{"compound": "alpha-cristobalite SiO2(101) with 4.9 surface NH2 sites/nm²", "system": "RuO4 adsorbed, 1.63 nm² cell", "method": "transition-state theory on HSE06-D3(BJ)//r2SCAN+rVV10", "remark": "not checked against measurements; the slab has a lower form; the surface is metastable, as it has a lower form", "Arrhenius activation energy of molecular desorption at 250 °C [eV]": 0.36, "base-10 logarithm of the rate constant for desorption of the intact molecule in s⁻¹ at 150 °C": 11.4, "base-10 logarithm of the rate constant for desorption of the intact molecule in s⁻¹ at 250 °C": 12.3, "base-10 logarithm of the rate constant for desorption of the intact molecule in s⁻¹ at 350 °C": 12.8}